{"formula": "SnHfO4", "sg": "Cmmm, orthorhombic", "case": "hafnium monovacancy", "xc": "r2SCAN with HSE06 band edges", "unpaired electron count at charge -3": 1, "unpaired electron count at charge -4": 0.00}
{"formula": "TaMgLaSrO6", "sg": "Pc, monoclinic", "case": "zirconium-for-lanthanum substitution", "xc": "r2SCAN with HSE06 band edges", "trap level Et − Ev (1+/0) [eV]": 4.74, "trap depth Ec − Et (1+/0) [eV]": 1.06}
{"formula": "NaPrSe2O8", "sg": "P-1, triclinic", "case": "fluorine-for-oxygen substitution, Wyckoff 2i, at 0.44 0.41 0.18 in direct coordinates", "xc": "r2SCAN with HSE06 band edges", "remark": "4f levels left out", "trap level Et − Ev (1+/0) [eV]": 2.73, "trap depth Ec − Et (1+/0) [eV]": 3.05, "trap level Et − Ev (0/1−) [eV]": 2.91, "trap depth Ec − Et (0/1−) [eV]": 2.87}
{"formula": "BiNb3(110) surface", "sg": "Pm-3n, cubic", "case": "terminated by a half layer of Bi over Nb", "xc": "r²SCAN", "shift of the outer Bi atoms toward the vacuum, relative to the slab midplane [Å]": 0.07}
{"formula": "InBi2S4(110) surface", "sg": "Pbam, orthorhombic", "case": "terminated by Bi over S", "xc": "r²SCAN", "surface energy σ [J m-2]": 0.2}
{"formula": "PdBaSi3(001) surface", "sg": "I4mm, tetragonal", "case": "terminated by a half layer of Ba over Pd", "xc": "r²SCAN", "workfunction [eV]": 1.6}
{"formula": "Zn2Sr(011) surface", "sg": "Imma, orthorhombic", "case": "terminated by Sr over Zn", "xc": "r²SCAN", "workfunction [eV]": 2.4}
{"formula": "KLiYF5", "sg": "P21/c", "case": "Zr on Y's site", "xc": "r2SCAN with HSE06 band edges", "trap level Et − Ev (1+/0) [eV]": 7.25, "trap depth Ec − Et (1+/0) [eV]": 2.32, "trap level Et − Ev (0/1−) [eV]": 9.37, "trap depth Ec − Et (0/1−) [eV]": 0.20}
{"formula": "fluorite calcium fluoride", "case": "complex of a lanthanum-for-calcium substitution and an oxygen-for-fluorine substitution", "xc": "HSE", "remark": "the host may rearrange around La_Ca–O_F(-2); the host may rearrange around La_Ca(-1)", "complex binding energy for La_Ca¹⁻ + O_F¹⁻ ⇌ (La_Ca–O_F)²⁻ (isolated defects minus complex) [eV]": 0.07}
{"formula": "Ag2SnGeS4", "sg": "Pmn21", "case": "Ge vacancy", "xc": "r2SCAN with HSE06 band edges", "unpaired electron count at charge +2": 0.00, "unpaired electron count at charge +1": 1, "unpaired electron count at charge 0": 0.00, "unpaired electron count at charge -2": 0.00, "unpaired electron count at charge -4": 0.00}
{"formula": "VAu5", "sg": "Cmmm", "case": "(110) surface, ending in half a plane of Au over Au and Au", "xc": "r²SCAN", "workfunction [eV]": 4.9}
{"formula": "zinc-blende GaAs", "sg": "F-43m", "case": "Cu on Ga's site next to S on As's site", "xc": "r²SCAN", "complex binding energy for Cu_Ga¹⁻ + S_As¹⁺ ⇌ (Cu_Ga–S_As)⁰ (isolated defects minus complex) [eV]": 0.66, "complex binding energy for Cu_Ga²⁻ + S_As¹⁺ ⇌ (Cu_Ga–S_As)¹⁻ (isolated defects minus complex) [eV]": 0.90}
{"formula": "delafossite copper gallium oxide", "case": "antisite copper on the gallium sublattice, in the growth regime where the defect forms most readily", "xc": "r2SCAN with HSE06 band edges", "remark": "further charges may be stable", "formation energy ΔEf with the Fermi level at the center of the bandgap [eV]": 0.35}
{"formula": "Ba2RhIrGe2", "sg": "P-4m2", "xc": "r2SCAN+rVV10", "layer thickness d (between outermost atomic centres) [Å]": 5.56, "strain ε of the layer when freed from the bulk [%]": 0.0, "stacking period per layer in the parent crystal [Å]": 9.65, "minimum interlayer atom–atom distance [Å]": 4.97}
{"formula": "CuHoS2", "sg": "Pnma, orthorhombic", "case": "hole trapped by its own lattice distortion", "xc": "r²SCAN", "remark": "no self-trapped carrier was found", "energy gain upon self-trapping [eV]": 0.00}
{"formula": "Zn2SiO4", "sg": "I-42d", "case": "interstitial Si", "xc": "DD-RSH-CAM", "remark": "further charges may be stable", "trap level Et − Ev (4+/2+) [eV]": 4.01, "trap depth Ec − Et (4+/2+) [eV]": 2.81, "trap level Et − Ev (2+/0) [eV]": 5.46, "trap depth Ec − Et (2+/0) [eV]": 1.36}
{"formula": "Sb2S3 (antimony trisulfide)", "sg": "C2/m, monoclinic", "case": "manganese-for-antimony substitution, Wyckoff 4i, at 0.25 0 0.68 in direct coordinates", "xc": "r2SCAN+rVV10 with HSE06 band edges", "trap level Et − Ev (2−/3−) [eV]": 1.62, "trap depth Ec − Et (2−/3−) [eV]": 0.14}
{"formula": "AgHgPS4", "sg": "Pc", "case": "(10-1) surface, ending in S over 2 S, from the bulk band edges", "xc": "HSE", "EA [eV]": 4.4}
{"formula": "HgCuAgGeS4(101) surface", "sg": "I-4, tetragonal", "case": "terminated by a half layer of Hg over S, from the bulk band edges", "xc": "HSE", "EA [eV]": 4.8}
{"formula": "ordered W0.5Mo0.5O3", "sg": "Amm2, orthorhombic", "case": "tantalum-for-molybdenum substitution", "xc": "r2SCAN with HSE06 band edges", "unpaired electron count at charge +2": 1, "unpaired electron count at charge +1": 0.00, "unpaired electron count at charge -1": 0.00}
{"formula": "Sr3Fe2O7", "sg": "I4/mmm", "case": "(103) surface, ending in half a plane of FeO over half a plane of Sr, O, half a plane of FeO and O", "xc": "r²SCAN", "mean in-plane tensile surface stress [N/m]": 0.4}
{"formula": "Al4Ba3O9(100) surface", "sg": "P-1, triclinic", "case": "terminated by BaO over Ba", "xc": "r²SCAN", "surface energy σ [J m-2]": 0.7}
{"formula": "monoclinic Dy2O3", "sg": "C2/m", "case": "(010) surface, ending in Dy2O3 over Dy2O3, from the bulk band edges", "xc": "HSE", "remark": "4f levels left out", "EA [eV]": 0.1}
{"formula": "Cu2SrO2", "sg": "I41/amd, tetragonal", "case": "vacancy-mediated copper self-diffusion, ion charge: 1, path: the easiest", "xc": "HSE06 on a learned potential's paths", "diffusion barrier [eV]": 0.67}